Calculated properties

When Bi2AlCrO6 (Pc) is calculated with r2SCAN+U, the largest atomic moment is 2.39 μB, the magnetisation is 0.00 T and the lead of parallel spins over the best other order is -12 meV per magnetic atom.